DFT results

formula  symmetry  method  reflectivity at 450 nm [%]  reflectivity at 550 nm [%]  reflectivity at 633 nm [%]  reflectivity at 650 nm [%]
CaPdZn  Pnma  r²SCAN  54  69  65  64
hexagonal YPd$_{2}$In  P6$_{3}$/mmc, No. 194  r²SCAN  37  38  58  63
hexagonal ZrNiP  P$\bar{6}$m2, No. 187  r²SCAN  44  42  42  42
rhombohedral ScRh$_{4}$Zn$_{3}$  R$\bar{3}$m, No. 166  r²SCAN  47  50  51  51